First-principles data

formula	case	functional	remark	result
reduced-density amorphous InGaZnO₄ (ρ = 4.75 g cm⁻³)	In atom (bonded to 4 O; 2.71 Å from the defect) at interstitial H (charge -1; as a hydroxyl; nearest metals Zn at 2.5 Å, In at 2.7 Å, In at 2.7 Å, Ga at 2.9 Å and Ga at 3.6 Å)	HSE06 on r²SCAN geometries	such values missed their lab check, which had only other elements; a learned potential made the glass; it may ionize in a larger cell; metals trap two of the electrons, and in HSE06 such forms are almost never as stable as charge +1	¹¹⁵In quadrupole coupling C_Q (eQV_zz/h) -282 MHz
amorphous indium gallium zinc oxide with an atomic ratio of In:Ga:Zn = 2:1:1	In atom (bonded to 5 O; 3.68 Å from the defect) at interstitial H (charge -1; as a hydroxyl; nearest metals Ga at 2.4 Å, Zn at 2.5 Å, In at 2.6 Å, Zn at 2.7 Å and Ga at 3.1 Å)	HSE06 on r²SCAN geometries	such values missed their lab check, which had only other elements; a learned potential made the glass; metals trap two of the electrons, and in HSE06 such forms are almost never as stable as charge +1; includes a lasting rearrangement of the glass	¹¹⁵In quadrupole coupling C_Q (eQV_zz/h) -218 MHz
amorphous indium gallium zinc oxide with an atomic ratio of In:Ga:Zn = 4:1:1	In atom (bonded to 5 O; 3.57 Å from the defect) at interstitial H (charge -1; as H on metal; nearest metals In at 1.8 Å, In at 2.0 Å, In at 2.4 Å, In at 3.2 Å and In at 3.6 Å)	LAK on r²SCAN geometries	such values missed their lab check, which had only other elements; a learned potential made the glass; the structure isn't a minimum in HSE06; usually not the lowest form at this charge; includes a lasting rearrangement of the glass	¹¹⁵In quadrupole coupling C_Q (eQV_zz/h) 198 MHz
amorphous In-Zn oxide (In:Zn = 1:1)	In atom (bonded to 6 O at 2.09 to 2.35 Å), defect-free, quenched sample 1	r²SCAN with semicore states	such values missed their lab check, which had only other elements; a learned potential made the glass	¹¹⁵In quadrupole coupling C_Q (eQV_zz/h) -144 MHz
amorphous In-Zn oxide (In:Zn = 2:1)	In atom (bonded to 6 O; 2.92 Å from the defect) at an O vacancy holding two H (charge +2; as one H on metal and a hydroxyl; the missing O was bonded to 4 In; nearest metals In at 2.1 Å, In at 2.2 Å, In at 2.7 Å, In at 3.1 Å and In at 3.5 Å)	r2SCAN	such values missed their lab check, which had only other elements; a learned potential made the glass	¹¹⁵In quadrupole coupling C_Q (eQV_zz/h) -210 MHz; asymmetry parameter of the nuclear quadrupole interaction 0.47
a-In₂O₃	In atom (with a share of the trapped electrons; neighbours O at 2.09, 2.14, 2.14 and 2.47 Å; nearest metal In at 3.04 Å; 4.18 Å from the defect) at interstitial H (charge -1; as a hydroxyl; nearest metals In at 2.3 Å, In at 2.6 Å, In at 2.7 Å, In at 2.8 Å and In at 3.0 Å)	r2SCAN	such values missed their lab check, which had only other elements; a learned potential made the glass; it may ionize in a larger cell; metals trap two of the electrons, and in HSE06 such forms are almost never as stable as charge +1; includes a lasting rearrangement of the glass; the sign means little, as η is near 1	¹¹⁵In quadrupole coupling C_Q (eQV_zz/h) -204 MHz; asymmetry parameter of the nuclear quadrupole interaction 0.99
amorphous indium gallium zinc oxide with an atomic ratio of In:Ga:Zn = 3:1:2	In atom (bonded to 5 O; 3.77 Å from the defect) at interstitial H (charge -1; as H on metal; nearest metals In at 1.8 Å, In at 2.0 Å, In at 2.8 Å, In at 3.0 Å and In at 3.4 Å)	r2SCAN	such values missed their lab check, which had only other elements; a learned potential made the glass; usually not the lowest form at this charge; includes a lasting rearrangement of the glass; the sign means little, as η is near 1	¹¹⁵In quadrupole coupling C_Q (eQV_zz/h) -126 MHz; asymmetry parameter of the nuclear quadrupole interaction 0.92
amorphous ternary oxide containing indium and zinc in a mole ratio of 5 to 1	In atom (bonded to 5 O; 3.69 Å from the defect) at an O vacancy holding one H (charge +1; as H on metal; the missing O was bonded to 3 In and 1 Zn; nearest metals In at 2.0 Å, Zn at 2.5 Å, In at 2.6 Å, In at 2.8 Å and In at 3.0 Å)	HSE06 on r²SCAN geometries	such values missed their lab check, which had only other elements; a learned potential made the glass	¹¹⁵In quadrupole coupling C_Q (eQV_zz/h) 165 MHz
amorphous indium gallium zinc oxide with an atomic ratio of In:Ga:Zn = 2:2:1	In atom (bonded to 6 O; to 5 O without the defect; 2.62 Å from the defect) at interstitial H (charge -1; as a hydroxyl; nearest metals In at 2.6 Å, In at 2.6 Å, In at 2.8 Å, Zn at 3.1 Å and In at 3.2 Å)	r2SCAN	such values missed their lab check, which had only other elements; a learned potential made the glass; metals trap two of the electrons, and in HSE06 such forms are almost never as stable as charge +1; includes a lasting rearrangement of the glass	¹¹⁵In quadrupole coupling C_Q (eQV_zz/h) 111 MHz; asymmetry parameter of the nuclear quadrupole interaction 0.82